Simulation summary

r²SCAN+rVV10 run on 4H-SiC(11-20), originally bare, with an adsorbed HCl density of 14.9 nm⁻², surface area of 1.07 nm² per cell (remark: a rebuilt layer, which a real surface needn't reach; from a provisional projection) finished: mean ICOHP for H-C pairs where the added H binds to 1 C = -8.59 eV, ICOBI bond index of the H–C bonds, averaged over added H with C coordination number 1 = 0.88
TASK on r²SCAN geometries run on heavily doped GaSb (F-43m) with 1.56% substitution of Sb by C ([C] = 2.7×10²⁰ cm⁻³), periodic doping, neutral charge state, lattice vectors held at pristine r2SCAN+rVV10 values, SOC off (remark: not checked against measurements) finished: free-hole-to-acceptor ratio p/N_A = 1
RPBE run on trinickel aluminide (Ni3Al) (Pm-3m), L12-ordered, fully relaxed [111] tensile test (remark: past the first instability in PBEsol) finished: true stress σ at a tensile strain of 27.5% = 29.5 GPa, true stress σ at a tensile strain of 30% = 28.9 GPa
harmonic transition-state theory on r²SCAN+rVV10//rev-vdW-DF2 run on ZnF_ads → Zn_ads + F_ads on the (111) surface of platinum (remark: the same calculation in rev-vdW-DF2 missed its lab check on barriers) finished: log10 of the forward rate coefficient in s⁻¹ at 200 °C = -2.4, log10 of the forward rate coefficient in s⁻¹ at 300 °C = 0.1, log10 of the forward rate coefficient in s⁻¹ at 400 °C = 1.8, log₁₀(k_−1/s⁻¹), reverse step, per site with θ = 1 for each reacting adsorbate, T = 300 °C = 11.2
ωB97X-D3(BJ) run on the reactant complex of the gas-phase protolysis ZrF4 + CH3CH(CH3)OH → Zr(CH3CH(CH3)O)F3 + HF, singlet finished: Zr-F bond length (bond that breaks during the reaction) = 1.93 angstrom, Mayer bond order of the reaction's scissile Zr–F bond = 0.83, H-O bond length (bond that breaks during the reaction) = 0.97 angstrom, Mayer bond order of the reaction's scissile H–O bond = 0.94, Zr-O internuclear distance for the bond formed in going from reactants to products = 2.33 angstrom, zirconium-oxygen bond order from Mayer analysis for the bond that the reaction forms = 0.26
PBE0-D3(BJ)/SMD//B3LYP-D4 run on cleavage of the Si–Ge bond by aqueous OH⁻ in the SiH2(GeH3)-GeH3 cluster model of SiGe, 1 further explicit water, etchant at 1 mol/L, associative path (remark: this method missed its lab check; with so few waters the separated reactants lie too high, so the etchant seems too reactive) finished: reactant-complex free energy at 25 °C, referenced to the free reactants = 25.7 kJ/mol, free energy of the Si–O bond-forming transition state TS1 relative to the isolated reactants at 25 °C = 42.9 kJ/mol, ΔG for forming the first intermediate, an adduct, from the separate reactants at 25 °C = -4.4 kJ/mol, ΔG‡(TS2) with respect to the separated reactants for Si–Ge bond scission at 25 °C = 17.0 kJ/mol, Gibbs free energy change at 25 °C from the separated reactants to the second intermediate, with the bond broken and a new group bonded to the central atom = -10.0 kJ/mol, relative Gibbs energy of the third transition state (hydrogen transfer, 25 °C, separated reactants = 0) = -0.4 kJ/mol
transition-state theory on r²SCAN+rVV10 run on bare TiC(100), etch step CF4(g) → CF3 (near the surface, with no covalent bond to it) + F (on 1 Ti) (CF4 breaking its C-F bond), 1.21 nm² cell (remark: not checked against measurements) finished: log10 of the rate per vacant site in s⁻¹ for barrier crossing from the gas phase, 1 Torr and 25 °C = -21.1, log10 of the rate per vacant site in s⁻¹ for barrier crossing from the gas phase, 1 Torr and 250 °C = -10.4, log10 of the rate per vacant site in s⁻¹ for barrier crossing from the gas phase, 1 Torr and 600 °C = -4.4, log10 of the first-order rate constant in s⁻¹ for reaction of the adsorbed reactant at 25 °C = -15.0, log10 of the first-order rate constant in s⁻¹ for reaction of the adsorbed reactant at 250 °C = -2.8, log10 of the first-order rate constant in s⁻¹ for reaction of the adsorbed reactant at 600 °C = 3.8
HSE06 on r²SCAN geometries run on Si3Ge (P-4m2) with In on 3.12% of the Ge sites (3.8×10²⁰ cm⁻³), ordered alloy, periodic array of neutral dopants, at the undoped r2SCAN lattice, no spin-orbit coupling (remark: not checked against measurements) finished: free-hole-to-acceptor ratio p/N_A = 1, computed host E_g without dopants = 0.905 eV
DFT-r2SCAN run on Ga-Zn-O in the amorphous phase (Ga:Zn at. ratio 1:2), Zn atom (bonded to 4 O; 3.54 Å from the defect) at an O vacancy (charge +2; the missing O was bonded to 1 Ga and 2 Zn; nearest metals Zn at 1.7 Å, Ga at 2.6 Å, Zn at 3.1 Å, Zn at 3.2 Å and Ga at 3.3 Å) (remark: not checked against measurements; a learned potential made the glass; without the cell's charged background, about 0.2 eV higher per unit of positive charge; with the core hole its sign may differ) finished: Zn 1s binding energy shift without final-state effects, relative to the Zn average in the defect-free film = 0.13 eV, ΔE_B(Zn 1s, initial state) with respect to the same site in the defect-free cell = 0.11 eV
DD-r²SCAN run on hafnia (HfO2) (Pca21), Ta_Hf-Al_Hf complex, lowest-energy configuration for each charge state (remark: not checked against measurements) finished: defect relaxation volume in charge state +1 at E_F = E_VBM = -5.9 Å³, relaxation volume for q = +1, E_F at the CBM = -4.1 Å³
LDA on r²SCAN+rVV10 geometries run on shorted PbTiO3-based FeCAP (P4mm phase, (001) orientation) with Pt(001) electrodes, 17 cation monolayers, TiO2 terminal planes, fcc Pt electrodes at the film's in-plane lattice, atomically sharp monodomain model, top-interface terminating cations all swapped for Al, P↑ (toward the top interface) (remark: not checked against measurements; carriers spilled into the film in r2SCAN+rVV10, so barriers and fields reflect a pinned band edge, not the interface) finished: top-contact Schottky barrier for electrons minus that of the stoichiometric contact = -0.28 eV
RPBE//rev-vdW-DF2 run on Rh(100): SiH3OC(CH3)(CHC(CH3)(O))* -> SiH2OC(CH3)(CHC(CH3)(O))* + H* (remark: it probably has a faster way to split; no saddle, as the path falls straight to the products; a reactant or product has no intact minimum; further bonds break past the saddle) finished: energy of the highest point on the proposed path relative to the gas-phase reactant = 0.18 eV
HISS run on β-Si3N4 (P63/m), C on Si's site next to Ge on Si's site, net spin 0 μB at charge -2 and 1 μB at charge -3, in a metastable form at charge -2 (remark: one charge is never the lowest (negative U); one vibration describes it poorly; the carrier changes its orbital on the way; from an extrapolated curve; such barriers missed their lab check, and real ones can be far lower) finished: electron capture barrier from Marcus theory (initial charge state -2) = 0.30 eV
DFT-r2SCAN run on HZO (HfZrO4) (Pc), Sr_Hf-Mg_Hf complex, chemically ordered alloy, most stable configuration at every charge state (remark: not checked against measurements) finished: lowest eigenvalue of the elastic dipole tensor in charge state 0 (positive for lattice expansion) = 6.2 eV, second-largest principal component of the elastic dipole tensor for charge state 0 (positive if the defect expands the lattice) = 16.1 eV, largest eigenvalue of the defect force-dipole tensor at charge 0 (positive when the defect expands the lattice) = 26.2 eV
HSE06 on r²SCAN geometries run on Ga-Zn-O in the amorphous phase (Ga:Zn at. ratio 1:5), O atom (bonded to 1 Ga and 2 Zn; 3.79 Å from the defect) at an O vacancy with one H 2.8 Å away (charge -1; as H on metal; the missing O was bonded to 1 Ga and 2 Zn; the metals nearest to the vacant site are Zn at 1.5 Å, Ga at 1.6 Å, Zn at 1.9 Å, Zn at 3.2 Å and Zn at 3.5 Å) (remark: such values missed their lab check; a learned potential made the glass; metals trap two of the electrons, and in HSE06 such forms are almost never as stable as charge +1) finished: ¹⁷O QCC (C_Q) = 5.67 MHz
r²SCAN+rVV10 run on fluorinated anatase TiO2(101) with 5.2 terminal and 5.2 bridging F per nm², etch step *TiF + *O + HF(g) + H2O(g) → *TiF-F + *O-H + H2O(g), where F is shared with Ti (HF splitting its H-F bond over TiF and O, with H2O as the proton's relay), at a site with one Ti that starts bonded to O at 1.86, O at 1.93, O at 1.93, O at 1.96, O at 2.00 and F at 1.98 Å, 1.16 nm² cell (remark: not checked against measurements; the product is barely a minimum) finished: relative energy of the adsorbed product state (separated reactants = 0) = -0.41 eV, desorption energy of the gas-phase product = 0.80 eV
DD-PBE0 on HSE06 geometries run on wurtzite aluminum nitride, S_N-Ca_Al complex, charge +1, spin 1/2, about Cs symmetry, nucleus: Al with 4 N at 1.86 to 1.90 Å, 1.9 Å from the atom with the most spin, mean of 2 alike (remark: the sign means little, as η is near 1) finished: e²qQ/h of ²⁷Al = 5.74 MHz
LAK on r²SCAN geometries run on amorphous InGaZnO4 of low density (5.53 g/cm³), O atom (neighbours Ga at 1.92 Å (which has 4 O), Zn at 1.97 Å (4 O), Zn at 2.04 Å (3 O), In at 2.17 Å (5 O); 3.02 Å from the defect) at an O vacancy with one H 2.6 Å away (charge 0; as H on metal; the missing O was bonded to 1 Ga and 3 Zn; the metals nearest to the vacant site are Ga at 2.0 Å, Zn at 2.3 Å, Zn at 2.6 Å, Zn at 2.8 Å and Zn at 3.3 Å) (remark: a learned potential made the glass; the structure isn't a minimum in HSE06; it may ionize in a larger cell; this form is never the stable one in HSE06) finished: s-projected atomic spin population (PAW sphere) = 0.009 electrons, α minus β p-electron population in the atom's PAW sphere = 0.038 electrons
HSE06 on r²SCAN geometries run on Ga-Zn-O in the amorphous phase (Ga:Zn at. ratio 1:1), Ga atom (bonded to 4 O; 3.46 Å from the defect) at an O vacancy (charge +2; the missing O was bonded to 2 Ga and 2 Zn; nearest metals Ga at 1.8 Å, Ga at 2.0 Å, Zn at 2.1 Å, Zn at 2.6 Å and Zn at 3.4 Å) (remark: such values missed their lab check; a learned potential made the glass) finished: ⁷¹Ga QCC (C_Q) = 9.7 MHz
rev-vdW-DF2 run on the reaction SiH3Cl* → SiH2Cl* + H* on Co/Si-terminated CoSi(100) precovered with 2.6 acac per nm², 1.56 nm² cell, acac: acetylacetonate (remark: this method missed its lab check on clean surfaces' barriers; the barrier may be too high, as the path starts above the reactants' lowest state; the clean surface's cell may differ in width) finished: transition-state energy relative to that on the clean surface, both referenced to the gas phase = 1.14 eV
PW6B95-D3(BJ)//ωB97X-D3(BJ) run on the gas-phase abstraction Co(Me-amd)2 + OH → Co(CH3NC(CH3)NCH2)(Me-amd) + H2O, Me-amd: N,N'-dimethylacetamidinate (remark: the same calculation in ωB97M-V missed its lab check on transition metals' reaction enthalpies; spin-contaminated) finished: reaction enthalpy ΔH_r (298 K) = -143.9 kJ/mol
DFT-HSE06 run on Al7BN8 (Cm), Fe_Al, alloy with ordered site occupancy, 4b crystallographic site with 4 adjacent nitrogen atoms, 1.90 Å away on average (remark: a further charge may be stable; this method missed its lab check) finished: highest thermodynamically stable charge state = 2 e
rev-vdW-DF2 run on adsorbed Al(CH3)ClI splitting into adsorbed AlClI and CH3 on θ-CuAl2(101) (Al/Cu-terminated) (remark: this method puts whole depositions too far uphill) finished: reaction energy E_rxn, non-interacting separate adsorbates = 0.21 eV
DFT-PBEsol run on polar o-Hf0.5Zr0.5O2 co-doped on the cation sublattice with Sc (6.25%) and P (6.25%), unstressed, disorder represented by a single Hf14Zr14Sc2P2O64 quasirandom cell (remark: not checked against measurements; uncertain, as one strain is very soft) finished: Hill-averaged bulk modulus = 192 GPa, Hill-averaged shear modulus = 88 GPa
r²SCAN+rVV10 run on a regular Si-O bond near the interface of SiO2 on Si0.75Ge0.25(001) strained to Si, 0.8 Å into the amorphous SiO2 from interface 1, total charge 0, reaction: Si-O + HF → Si-F + H-O (remark: one path at one site in one model; not checked against measurements) finished: E_TS − E_IS = 1.72 eV, backward barrier = 0.40 eV, E_FS − E_IS = 1.32 eV
DFT-r2SCAN run on purple gold (AuAl2) (Fm-3m), bound S–vacancy pair, with the vacancy on the Al site,, S adjacent to 4 Au and 6 Al, including the cost of creating the vacancy, H2S as S source with H2 as by-product, elemental reservoir for the removed Al (remark: not checked against measurements) finished: dissolution energy neglecting zero-point vibrations = 1.83 eV, ZPE-corrected solution energy = 1.73 eV
r²SCAN+rVV10//rev-vdW-DF2 run on MoCp2Cl2 adsorbed on Mo(110) precovered with 9.1 CO per nm², in-plane cell area 1.75 nm² (remark: the same calculation in rev-vdW-DF2 missed its lab check on clean surfaces; an adsorbed state may be short-lived) finished: chemisorption or physisorption energy (negative if bound) = -2.40 eV
RPBE on r²SCAN geometries run on Ru2Al3 (I4/mmm), Os migration by the vacancy mechanism, on Ru's site, paired with a vacancy of Ru, rich limits set by the pure elements or spontaneous vacancies, ignoring other compounds (remark: the same calculation in r2SCAN missed its lab check; an upper bound; diffusion in real samples may be far faster) finished: diffusion activation energy at the equilibrium vacancy concentration under Ru-rich conditions = 5.15 eV, diffusion activation energy at the equilibrium vacancy concentration under Al-rich conditions = 3.47 eV
DFT-r2SCAN run on amorphous In-Ga-Zn oxide (In:Ga:Zn = 3:1:1), In atom (bonded to 6 O; 3.16 Å from the defect) at interstitial H (charge +1; as a hydroxyl; nearest metals Ga at 2.4 Å, In at 2.6 Å, Ga at 2.6 Å, In at 2.9 Å and In at 2.9 Å) (remark: such values missed their lab check, which had only other elements; a learned potential made the glass) finished: ¹¹⁵In quadrupolar coupling constant C_Q = 162 MHz, asymmetry parameter of the nuclear quadrupole interaction = 0.84
DFT-r2SCAN run on Ga vacancy near the interface of SiO2 on the polar faces of Al0.25Ga0.75N, 5.8 Å into the Al0.25Ga0.75N from interface 1, the metal face, (0001), of Al0.25Ga0.75N against SiO2, at a site bonded to 4 N, Fermi level at the VBM of Al0.25Ga0.75N, against α-Ga (remark: one site in one model; not converged with the cell's size; an unsure charge correction; not checked against measurements) finished: ΔE_f, charge state -2 = 9.92 eV, ΔE_f, charge state -3 = 11.73 eV
DFT-PBEsol run on Ta (Im-3m), Sn on Ta's site (remark: this method missed its lab check) finished: isotropic elastic dipole (positive for lattice expansion) = 3.9 eV
DFT-r2SCAN run on amorphous In-Ga-Zn oxide (In:Ga:Zn = 2:2:1), O atom (bonded to 2 In and 1 Ga; 3.06 Å from the defect) at interstitial H (charge +1; as a hydroxyl; nearest metals In at 2.7 Å, Zn at 2.9 Å, In at 3.0 Å, Zn at 3.0 Å and In at 3.0 Å) (remark: such values missed their lab check; a learned potential made the glass; includes a lasting rearrangement of the glass) finished: ¹⁷O QCC (C_Q) = 4.96 MHz, asymmetry parameter of the nuclear quadrupole interaction = 0.23